F/diamond(100), coverage 7.9 F nm⁻², adsorbed on the clean 2×1 reconstruction with symmetric dimers, removal of one surface atom as CF4(g), cell area 1.01 nm² by RPBE//r²SCAN+rVV10 (remark: not checked against measurements; an upper bound; r2SCAN+rVV10's magnetism here may be an artefact) → energy required for removal at the least strongly held site found, any ligands being taken from the surface 7.60 eV